{"formula": "monoclinic HfO2", "sg": "P21/c", "case": "interstitial B, charge 0, spin 1/2, about C1 symmetry, nucleus: Hf with 7 O at 2.06 to 2.36 Å and 1 B at 2.39 Å, 2.39 Å from the atom with the most spin", "xc": "hybrid DFT (HSE06)", "remark": "this charge is never the stable one", "spin-up minus spin-down electron count in the atom's Voronoi cell [electrons]": -0.014, "spin-up minus spin-down s occupation in the atom's PAW sphere [electrons]": -0.001, "p-projected spin magnetization within the atom's PAW sphere [electrons]": -0.001, "Nd↑ − Nd↓ in the atom's PAW sphere [electrons]": -0.015}
{"formula": "alpha-quartz SiO2", "case": "F_i-As_Si, charge -1, spin 1/2, about C1 symmetry, nucleus: Si with 4 O at 1.60 to 1.63 Å, 3.07 Å from the atom with the most spin", "xc": "hybrid DFT (HSE06)", "remark": "this charge is never the stable one", "spin-up minus spin-down electron count in the atom's Voronoi cell [electrons]": 0.006, "spin-up minus spin-down s occupation in the atom's PAW sphere [electrons]": 0.001, "p-projected spin magnetization within the atom's PAW sphere [electrons]": 0.003, "Nd↑ − Nd↓ in the atom's PAW sphere [electrons]": 0.003}
{"formula": "beta-Si3N4", "case": "point defect Ta_i, charge 0, spin 1/2, about S6 symmetry, nucleus: Ta with 6 N at 2.44 Å and 6 Si at 2.76 Å, part of the defect and with the most spin", "xc": "DD-PBE0 on HSE06 geometries", "spin-up minus spin-down electron count in the atom's Voronoi cell [electrons]": 0.761}
{"formula": "4H-SiC", "case": "V_Si-Ti_Si, 4H polytype, charge -2, spin 1, on the hexagonal site of Si and the quasi-cubic site of Si, about Cs symmetry, nucleus: Ti with 4 C at 1.85 to 2.10 Å, part of the defect, 4.4 Å from the atom with the most spin", "xc": "DD-PBE0 on HSE06 geometries", "spin-up minus spin-down electron count in the atom's Voronoi cell [electrons]": -0.004}
{"formula": "diamond cubic Si", "case": "point defect Mn_Si, charge 0, spin 3/2, about C3v symmetry, nucleus: Si with 3 Si at 2.33 to 2.34 Å and 1 Mn at 2.42 Å, 2.42 Å from the atom with the most spin", "xc": "DD-PBE0 on HSE06 geometries", "remark": "may be spin-contaminated", "spin-up minus spin-down electron count in the atom's Voronoi cell [electrons]": 0.033}
{"formula": "zinc-blende Si0.5Ge0.5", "case": "H_i-P_Si, an ordered alloy, charge +1, spin 1/2, about C3v symmetry, nucleus: Si with 4 Ge at 2.36 to 2.40 Å, 2.36 Å from the atom with the most spin, mean of 3 alike", "xc": "hybrid DFT (HSE06)", "remark": "this charge is never the stable one", "spin-up minus spin-down electron count in the atom's Voronoi cell [electrons]": 0.017, "spin-up minus spin-down s occupation in the atom's PAW sphere [electrons]": -0.001, "p-projected spin magnetization within the atom's PAW sphere [electrons]": -0.002, "Nd↑ − Nd↓ in the atom's PAW sphere [electrons]": 0.004}
{"formula": "hafnon (HfSiO4)", "case": "V_O-V_O, charge -1, spin 1/2, about C1 symmetry, nucleus: O with 1 Si at 1.70 Å and 2 Hf at 2.08 to 2.22 Å, 4.08 Å from the atom with the most spin", "xc": "r²SCAN on HSE06 geometries", "remark": "this charge is never the stable one", "spin-up minus spin-down electron count in the atom's Voronoi cell [electrons]": 0.018}
{"formula": "alpha-Al2O3", "sg": "R-3c", "case": "La on Al's site, charge +1, spin 1/2, about C1 symmetry, nucleus: La with 10 O at 2.14 to 3.05 Å, part of the defect, 4.12 Å from the atom with the most spin", "xc": "r²SCAN on HSE06 geometries", "spin-up minus spin-down electron count in the atom's Voronoi cell [electrons]": 0.036}
{"formula": "A-type La2O3", "case": "point defect V_La, charge 0, spin 1/2, about C1 symmetry, nucleus: La with 7 O at 2.28 to 2.79 Å, 2.63 Å from the atom with the most spin", "xc": "r²SCAN on HSE06 geometries", "remark": "a lower, rearranged state exists; the state is in doubt", "spin-up minus spin-down electron count in the atom's Voronoi cell [electrons]": -0.006}
{"formula": "monoclinic InGaZnO4", "sg": "P2/m", "case": "V_Zn-Hf_In, Ga and Zn ordered in rows, charge 0, spin 1/2, on the In site with 6 O at a mean 2.19 Å, about C1 symmetry, nucleus: Ga with 4 O at 1.84 to 1.88 Å, 2.42 Å from the atom with the most spin", "xc": "r²SCAN on HSE06 geometries", "remark": "this charge is never the stable one", "spin-up minus spin-down electron count in the atom's Voronoi cell [electrons]": -0.006}
{"formula": "zinc-blende GaP", "sg": "F-43m", "case": "interstitial P, charge 0, spin 1/2, about Cs symmetry, nucleus: Ga with 4 P at 2.36 to 2.37 Å, 5.42 Å from the atom with the most spin, mean of 2 alike", "xc": "r²SCAN on HSE06 geometries", "spin-up minus spin-down electron count in the atom's Voronoi cell [electrons]": 0.010}
{"formula": "diamond-cubic Ge", "sg": "Fd-3m", "case": "V_Ge-B_Ge, at the measured lattice, charge 0, spin 1/2, about Cs symmetry, nucleus: Ge with 4 Ge at 2.45 to 2.47 Å, 2.47 Å from the atom with the most spin, mean of 2 alike", "xc": "hybrid DFT (HSE06)", "remark": "sensitive to the k-mesh", "spin-up minus spin-down electron count in the atom's Voronoi cell [electrons]": 0.047, "spin-up minus spin-down s occupation in the atom's PAW sphere [electrons]": 0.002, "p-projected spin magnetization within the atom's PAW sphere [electrons]": 0.017, "Nd↑ − Nd↓ in the atom's PAW sphere [electrons]": 0.003}